DFT results

When a neutral Sc-site vacancy in monoclinic As6 Ca3 Hf1 Sc2 (space group C2/m) (supercell of 36 atoms) is calculated with GGA-PBEsol, the density of states within about 0.4 eV of the Fermi energy is 0.214 states/eV per atom.